lithium orthothiophosphate(100) (I-42m), 13.9 Å film | PBE0@PBE | computed minimum vertical band gap 4.098 eV
Mo2SSe3 (P3m1), neutral S vacancy, 24-atom cell, from the pure elements | PBE+D3(BJ) | E<sub>form</sub> 3.61 eV
CuGaPCl (R3m) | DFT-PBE | elastic stiffness constant C<sub>13</sub> 26.49 GPa | elastic stiffness constant C<sub>33</sub> 93.39 GPa | elastic stiffness constant C<sub>44</sub> 20.27 GPa | Poisson's ratio (Voigt–Reuss–Hill average) 0.278 | polycrystalline longitudinal elastic wave velocity v<sub>l</sub> 4.828 km/s | S-wave velocity of the polycrystalline material 2.675 km/s
CdAl4 (R-3m), neutral Al vacancy (next to 9 Al and 3 Cd), 35-atom cell, Cd-rich | PET-OMat-S (machine-learned potential) | E<sub>form</sub> 0.46 eV